Calculated properties

* CuAl2-type NiTa2 in I4/mcm: mBEEF (remark: doubtful: it includes the strain energy of another functional's geometry) formation energy -0.22 eV atom⁻¹